According to ωB97M-V//ωB97X-D3(BJ), the Cl-loss channel forming SiI2⁻ in DEA to gaseous SiClI2 (remark: not checked against measurements) has a thermochemical onset at 0 K of 1.16 eV. At the PBE0-D3(BJ)//ωB97X-D3(BJ) level, the gas-phase ion-pair formation e⁻ + LaS → La⁺ + S⁻ + e⁻ (remark: not checked against measurements; an atom's spin-orbit lowering may be too small) shows a thermochemical onset at 0 K of 9.20 eV. According to B2GP-PLYP-D3(BJ)//ωB97X-D3(BJ), the gas-phase dissociative electron attachment e⁻ + Fe(OH)2 → Fe(OH) + OH⁻ (remark: not checked against measurements; a ground state's spin is unsure) has a thermochemical onset at 0 K of 2.82 eV. At the ωB97M-V//ωB97X-D3(BJ) level, the gas-phase ion-pair formation e⁻ + Mo(NtBu)2F2 → Mo(NtBu)F2⁻ + NtBu⁺ (rearranged) + e⁻ (remark: not checked against measurements) shows a thermochemical onset at 0 K of 9.05 eV. At the B2GP-PLYP-D3(BJ)//ωB97X-D3(BJ) level, the formation of the Si(OH)⁺/Cl⁻ ion pair in electron collisions with free SiCl(OH) molecules (remark: not checked against measurements) shows a thermochemical onset at 0 K of 7.65 eV. At the PBE0-D3(BJ)//ωB97X-D3(BJ) level, the gas-phase dissociative ionization e⁻ + PI → P⁺ + I + 2 e⁻ (remark: not checked against measurements) shows a thermochemical onset at 0 K of 12.85 eV. At the PBE0-D3(BJ)//ωB97X-D3(BJ) level, the gas-phase dissociative electron attachment e⁻ + GaHEt2 → GaEt2⁻ + H (remark: not checked against measurements) shows a thermochemical onset at 0 K of 2.30 eV. At the r²SCAN-D4//ωB97X-D3(BJ) level, the gas-phase EI fragmentation pathway Si(SH)3 + e⁻ → [Si(SH)2]⁺ + SH + 2e⁻ (remark: not checked against measurements) shows a thermochemical onset at 0 K of 10.58 eV. At the ωB97M-V//ωB97X-D3(BJ) level, the gas-phase dissociative electron attachment e⁻ + Sn(dmamp)2 → Sn(dmamp) + dmamp⁻ (dmamp: 1-dimethylamino-2-methyl-2-propoxo) (remark: not checked against measurements) shows a thermochemical onset at 0 K of 2.15 eV. At the PBE0-D3(BJ)//ωB97X-D3(BJ) level, the Cl-loss channel forming LaCl2⁻ in DEA to gaseous LaCl3 (remark: not checked against measurements) shows a thermochemical onset at 0 K of 4.11 eV. According to ωB97M-V//ωB97X-D3(BJ), the electron-induced loss of a singly charged bromine cation from gas-phase InClBr2 leaving neutral InClBr and 2 free electrons (remark: not checked against measurements) has a thermochemical onset at 0 K of 14.82 eV. According to B2GP-PLYP-D3(BJ)//ωB97X-D3(BJ), the gas-phase dissociative electron attachment e⁻ + HfCpCl → HfCl + Cp⁻ (remark: not checked against measurements; a ground state's spin is unsure; spin-contaminated) has a thermochemical onset at 0 K of 2.92 eV. According to ωB97M-V//ωB97X-D3(BJ), the F-loss channel forming MnO⁻ in DEA to gaseous MnOF (remark: not checked against measurements; spin-contaminated) has a thermochemical onset at 0 K of 3.45 eV. At the ωB97M-V//ωB97X-D3(BJ) level, the Br-loss channel forming ReBr3⁻ in DEA to gaseous ReBr4 (remark: not checked against measurements) shows a thermochemical onset at 0 K of -0.16 eV. According to B2GP-PLYP-D3(BJ)//ωB97X-D3(BJ), the gas-phase dissociative electron attachment e⁻ + HfF4(PMe3) → HfF3(PMe3) + F⁻ (remark: not checked against measurements) has a thermochemical onset at 0 K of 3.64 eV. According to B2GP-PLYP-D3(BJ)//ωB97X-D3(BJ), the gas-phase dissociative electron attachment e⁻ + Ti(OtBu)2 → Ti(OtBu)⁻ + OtBu (remark: not checked against measurements) has a thermochemical onset at 0 K of 4.55 eV. At the B2GP-PLYP-D3(BJ)//ωB97X-D3(BJ) level, the gas-phase dissociative ionization e⁻ + AlHEt2 → AlEt2 + H⁺ + 2 e⁻ (remark: not checked against measurements) shows a thermochemical onset at 0 K of 17.09 eV. At the PBE0-D3(BJ)//ωB97X-D3(BJ) level, the electron-induced loss of a singly charged hydrogen cation from gas-phase SiH2FI leaving neutral SiHFI and 2 free electrons (remark: not checked against measurements) shows a thermochemical onset at 0 K of 17.30 eV. According to B2GP-PLYP-D3(BJ)//ωB97X-D3(BJ), gas-phase dissociative attachment (e + Ru(OH)4 → OH⁻ + Ru(OH)3) (remark: not checked against measurements) has a thermochemical onset at 0 K of 1.18 eV. At the CCSD(T)//ωB97X-D3(BJ) level, the reaction SiFCl2(g) + e⁻ → SiCl2⁺(g) + F(g) + 2e⁻ (remark: not checked against measurements) shows a thermochemical onset at 0 K of 14.25 eV. According to B2GP-PLYP-D3(BJ)//ωB97X-D3(BJ), the capture of a free electron by vapor-phase Hf(NH2)3 with dissociation to Hf(NH2)2⁻ + NH2 (remark: not checked against measurements) has a thermochemical onset at 0 K of 4.22 eV. At the B2GP-PLYP-D3(BJ)//ωB97X-D3(BJ) level, the gas-phase dissociative ionization e⁻ + InMe2(acac) → InMe2⁺ + acac + 2 e⁻ (acac: acetylacetonato) (remark: not checked against measurements) shows a thermochemical onset at 0 K of 10.02 eV. According to ωB97M-V//ωB97X-D3(BJ), the gas-phase ion-pair formation e⁻ + Si(OH)(OtBu)2 → Si(OH)(OtBu)⁺ + OtBu⁻ + e⁻ (remark: not checked against measurements) has a thermochemical onset at 0 K of 9.44 eV. According to ωB97M-V//ωB97X-D3(BJ), the gas-phase dissociative electron attachment e⁻ + GeMe2Cl → GeMe2⁻ + Cl (remark: not checked against measurements) has a thermochemical onset at 0 K of 2.64 eV. According to B2GP-PLYP-D3(BJ)//ωB97X-D3(BJ), the gas-phase EI fragmentation pathway AlH3(CO) + e⁻ → [AlH3]⁺ + CO + 2e⁻ (remark: not checked against measurements) has a thermochemical onset at 0 K of 10.74 eV. At the PBE0-D3(BJ)//ωB97X-D3(BJ) level, the gas-phase ion-pair formation e⁻ + HfCl3(NHMe) → HfCl2(NHMe)⁺ + Cl⁻ + e⁻ (remark: not checked against measurements) shows a thermochemical onset at 0 K of 8.62 eV. According to r²SCAN-D4//ωB97X-D3(BJ), the formation of the GaI⁺/Cl⁻ ion pair in electron collisions with free GaClI molecules (remark: not checked against measurements) has a thermochemical onset at 0 K of 7.89 eV. According to CCSD(T)//ωB97X-D3(BJ), the capture of a free electron by vapor-phase Ru(NH2)2 with dissociation to Ru(NH2)⁻ + NH2 (remark: not checked against measurements; a ground state's spin is unsure) has a thermochemical onset at 0 K of 2.32 eV. According to ωB97M-V//ωB97X-D3(BJ), the formation of the GeH(C2H4)⁺/H⁻ ion pair in electron collisions with free GeH2(C2H4) molecules (remark: not checked against measurements) has a thermochemical onset at 0 K of 8.90 eV. At the ωB97M-V//ωB97X-D3(BJ) level, the gas-phase dissociative ionization e⁻ + Mo(CO)4(SMe2) → Mo(CO)3(SMe2) + CO⁺ + 2 e⁻ (remark: not checked against measurements) shows a thermochemical onset at 0 K of 15.75 eV. According to r²SCAN-D4//ωB97X-D3(BJ), gas-phase negative ion formation via e⁻ + GaClBr → GaCl + Br⁻ (remark: not checked against measurements) has a thermochemical onset at 0 K of -1.59 eV. According to PBE0-D3(BJ)//ωB97X-D3(BJ), the gas-phase dissociative electron attachment e⁻ + SnCp(OH) → SnCp⁻ (rearranged) + OH (remark: not checked against measurements) has a thermochemical onset at 0 K of 3.03 eV.